Simulation summary

DFT-PBEsol run on titanium dichloride (space group Fm-3m) finished: lowest optical phonon at the zone centre (negative if imaginary) = 192.8 cm⁻¹
PET-MAD-S 1.6 (machine-learned potential) run on L12 scandium trialuminide, at 10 GPa finished: lowest optical phonon at the zone centre (negative if imaginary) = 251.3 cm⁻¹
DFT (LDA) run on ScGaAlN3 (space group P3m1) finished: lowest optical phonon at the zone centre (negative if imaginary) = 152.9 cm⁻¹
DFT-PBEsol run on AgSn (space group P-3m1), lattice parameters set to AgAl values finished: lowest optical phonon at the zone centre (negative if imaginary) = 54.30 cm⁻¹